P on Si's site near the interface of SiO2 on Si0.75Ge0.25(001) strained to Si, 1.1 Å into the amorphous SiO2 from interface 1, at a site bonded to 4 O | TASK (remark: one site in one model; one charge is only metastable; the same calculation in HSE06 missed its lab check) | transition level above valence band of Si0.75Ge0.25 (+1/0): 1.56 eV | transition level above valence band of Si0.75Ge0.25 (0/-1): -0.17 eV